When magnesium-site tin (Sn_Mg) (site 2 of 3) in Mg₅Sb in Cmmm, No. 65 (1 out of 30) is calculated with r²SCAN+rVV10, the density of states within about 0.4 eV of the Fermi level is 0.384 states/eV per atom.

We ran optB88-vdW on NbW₂SnS₈ in P3m1, No. 156 and found that its density of states within about 0.4 eV of the Fermi level is 0.241 states/eV per atom.

We ran PBEsol on oxygen-site nitrogen (N_O) in Ba₂ZrRuO₆ in I4/mmm, No. 139 (1 out of 18) and found that its density of states within about 0.4 eV of the Fermi level is 0.348 states/eV per atom, its spin polarisation near the Fermi level is -38.20 %, its net spin moment of the cell is 3.506 μB and its largest spin moment on one atom is 1.135 μB.

When Zr₂CuTe₄ in I4₁/amd, No. 141 is calculated with PBEsol, the density of states within about 0.4 eV of the Fermi level is 0.467 states/eV per atom.

When Y₆Sb₅Se in C2/m, No. 12 is calculated with HSE03, the density of states within about 0.4 eV of the Fermi level is 0.179 states/eV per atom.

When palladium-site nickel (Ni_Pd) in V₇Pd in I4/mmm, No. 139 (1 out of 4) is calculated with SG4, the density of states within about 0.4 eV of the Fermi level is 1.102 states/eV per atom.

When FeCoAs₄ in P2/m, No. 10 is calculated with HSE06, the density of states within about 0.4 eV of the Fermi level is 0.087 states/eV per atom, the spin polarisation near the Fermi level is 12.03 % and the largest spin moment on one atom is 0.874 μB.

We ran mBEEF on niobium-site nickel (Ni_Nb) (12-fold site) in Nb₂B₃ in Cmcm, No. 63 (12.5% Ni substitution) and found that its density of states within about 0.4 eV of the Fermi level is 0.282 states/eV per atom.

When TaMoS₂Se₂ in Pmc2₁, No. 26 is calculated with r²SCAN+D3(BJ), the density of states within about 0.4 eV of the Fermi level is 0.469 states/eV per atom.

We ran PBEsol on carbon-site silicon (Si_C) in ScMnFe₂C in P4/mmm, No. 123 (1 out of 8) and found that its density of states within about 0.4 eV of the Fermi level is 0.983 states/eV per atom and its largest spin moment on one atom is 1.603 μB.

We ran BEEF-vdW on manganese-site titanium (Ti_Mn) in MnFeCo₂Ni₄ in C2/m, No. 12 (1 out of 4) and found that its density of states within about 0.4 eV of the Fermi level is 0.982 states/eV per atom, its spin polarisation near the Fermi level is -28.19 %, its net spin moment of the cell is 39.15 μB and its largest spin moment on one atom is 3.039 μB.

We ran r2SCAN on nickel-site palladium (Pd_Ni) (6-fold site) in LaNiIn in P31m, No. 157 (1 out of 9) and found that its density of states within about 0.4 eV of the Fermi level is 0.687 states/eV per atom.

We ran r²SCAN+D3(BJ)-ATM on neutral interstitial copper (Cuᵢ) in ZrCuGa in P6̄m2, No. 187 (periodic cell with 36 atoms) and found that its density of states within about 0.4 eV of the Fermi level is 0.396 states/eV per atom.

When Co₂Cu₅Al in R3̄m, No. 166 is calculated with BEEF-vdW, the density of states within about 0.4 eV of the Fermi level is 0.632 states/eV per atom, the spin polarisation near the Fermi level is -47.62 % and the largest spin moment on one atom is 1.582 μB.

When a neutral helium interstitial defect (Heᵢ) in Ta₄CoSi in P4/mcc, No. 124 (periodic cell with 24 atoms) is calculated with r²SCAN-L, the density of states within about 0.4 eV of the Fermi level is 0.694 states/eV per atom.

We ran r2SCAN on a neutral missing indium atom (v_In) (site 2 of 2) in TiPt₁₂In₃ in P4/mmm, No. 123 (periodic cell with 32 atoms) and found that its density of states within about 0.4 eV of the Fermi level is 0.669 states/eV per atom.

We ran mBEEF on NbMnPt14 in P4/mmm and found that its density of states within about 0.4 eV of the Fermi level is 0.990 states/eV per atom, its spin polarisation near the Fermi level is 6.43 % and its largest spin moment on one atom is 4.124 μB.

We ran r2SCAN on platinum-site nickel (Ni_Pt) (4-fold site) in Ca₂Pt₃AlSi₄ in C222, No. 21 (1 out of 9) and found that its density of states within about 0.4 eV of the Fermi level is 0.344 states/eV per atom.

We ran AM05 on TaNbW₄Mo₁₀ in P4/mmm, No. 123 and found that its density of states within about 0.4 eV of the Fermi level is 0.501 states/eV per atom.

When Hf₂ZrSe₂Te₄ in P3m1, No. 156 is calculated with rev-vdW-DF2, the density of states within about 0.4 eV of the Fermi level is 0.225 states/eV per atom.

We ran TASK on Zr2Cu2GeSiSb2 in P-4m2 and found that its density of states within about 0.4 eV of the Fermi level is 0.192 states/eV per atom.

We ran r2SCAN on silver-site platinum (Pt_Ag) in BaAgIn₆ in P4/mmm, No. 123 (1 out of 4) and found that its density of states within about 0.4 eV of the Fermi level is 0.327 states/eV per atom.

We ran HSE06 on a neutral Cl vacancy (5-fold site) in CsAgCl3 in I4/mmm (40-atom cell) and found that its density of states within about 0.4 eV of the Fermi level is 0.197 states/eV per atom.

We ran SCAN+rVV10 on zirconium-site tungsten (W_Zr) (site 2 of 2) in Zr₄NbC₅ in I4/mmm, No. 139 (25% W substitution) and found that its density of states within about 0.4 eV of the Fermi level is 0.306 states/eV per atom.

We ran PBEsol on a neutral missing vanadium atom (Va_V) (site 1 of 3) in V₅Mn₆Al in Immm, No. 71 (periodic cell with 24 atoms) (remark: doubtful) and found that its density of states within about 0.4 eV of the Fermi level is 0.695 states/eV per atom, its spin polarisation near the Fermi level is -34.80 %, its net spin moment of the cell is 7.5 μB and its largest spin moment on one atom is 1.359 μB.

We ran r2SCAN on a neutral Rh vacancy in MgRhPdGa in F-43m (32-atom cell) and found that its density of states within about 0.4 eV of the Fermi level is 0.360 states/eV per atom.

We ran LDA on TiNiSi in P6̄2m, No. 189 and found that its density of states within about 0.4 eV of the Fermi level is 0.684 states/eV per atom.

When phosphorus-site silicon (Si_P) in BaNbP₂O₈ in P3̄m1, No. 164 (16.7% Si substitution) is calculated with BEEF-vdW, the density of states within about 0.4 eV of the Fermi level is 0.349 states/eV per atom.

We ran HSE06 on oxygen-site nitrogen (N_O) (site 2 of 3) in BaSrRhO₃ in C2/m, No. 12 (1 out of 18) and found that its density of states within about 0.4 eV of the Fermi level is 0.246 states/eV per atom.

When W9SnPt17 in Imm2 is calculated with HSE06, the density of states within about 0.4 eV of the Fermi level is 0.425 states/eV per atom.

When PdNb₂Te₄Se₂ in Cm, No. 8 is calculated with HSE06, the density of states within about 0.4 eV of the Fermi level is 0.194 states/eV per atom.

We ran PBEsol on a neutral C interstitial in Ca2RhPt3Ga4 in P-4m2 (30-atom cell) and found that its density of states within about 0.4 eV of the Fermi level is 0.458 states/eV per atom.